Simulation summary

r²SCAN predicts that Cs$_{2}$S$_{10}$Xe$_{3}$Zr$_{5}$ (#12) has a volume of 27.5 Å³/atom.

r2SCAN+rVV10 predicts that KCrTe (potassium chromium telluride) (#129) has a largest atomic moment of 4.01 μB, a magnetisation of 0.00 T and a lead of parallel spins over the best other order of -302 meV per magnetic atom.

r²SCAN gives CoThBr$_{6}$ (cobalt thorium bromide) (#146) (bands: r2scan) a width W of the frontier d bands of 1.54 eV, a strongest hopping in the frontier d bands of 0.030 eV and a spread of the frontier d orbitals' levels of 1.43 eV.

r²SCAN gives YThW$_{2}$N$_{6}$ (yttrium thorium tungsten nitride) (#44) a net moment of 0.00 μB/atom.